Computed values

- wurtzite-type Al0.67Sc0.33N(0001) capacitor with Ru-terminated RuAl(001) electrodes at zero bias, 8 cation planes thick, ordered alloy with zigzag chains of the rarer cation, CsCl-type RuAl strained to fit the film, abrupt single-domain model, polarized from bottom to top, with one N moved from the film's outermost layer into the electrode at the bottom interface, one per 83 Å², neutral cell: RPBE on r2SCAN+rVV10 geometries (remark: not checked against measurements; the electrode is strained by up to 5.5%) energy to move that N into the electrode 2.05 eV